First-principles data

| crystal | symmetry | method | C_abs/V of a small sphere in water (400–700 nm) [μm²/μm³] | C_abs/V of a small sphere in water (700–1350 nm) [μm²/μm³] |
|---|---|---|---|---|
| In2Te3 | P-3m1 | r2SCAN+rVV10 | 9.5 | 2.7 |
| Mg2CuZn3 | P63/mmc | r²SCAN | 9.5 | 2.2 |
| ScCuAu2 | Pmmn | r²SCAN | 22 | 5.0 |
| GaIrMgTi | F-43m | r²SCAN | 13 | 2.5 |
| Pd8Sb2Sn | C2/m | r²SCAN | 21 | 5.2 |
| Ba3Mg8Sr | P3m1 | r²SCAN | 29 | 4.4 |
| Ag3AlGa4La2 | P-4m2 | r²SCAN | 18 | 6.2 |
| BaMgO6SrTa | F-43m | r²SCAN | 0.82 | 13 |